Formula & Symmetry & Functional & Volume [Å³ per atom] \\
\hline
monoclinic CdAg$_{2}$GeSe$_{2}$Te$_{2}$ & No. 5 & PBEsol & 28 \\
WPd3 & P63/mmc & PET-OMat-S (machine-learned potential) & 15 \\
CdZnS2 & Pmn21 & r²SCAN & 22 \\
tetragonal Zr$_{6}$CB$_{5}$ & No. 123 & TM & 14 \\